Calculated properties

## [Fe(SO3)(H2O)5]⁺ in aqueous solution, octahedral, sextet, ligand bound by 1 O; ligand, in any protonation state: sulfite
ωB97M-V/SMD//B3LYP-D4 with no outer waters results
Wiberg bond order from Fe to the ligand's O: 0.61
lowest Wiberg bond order from Fe to water: 0.17
highest Wiberg bond order from Fe to water: 0.25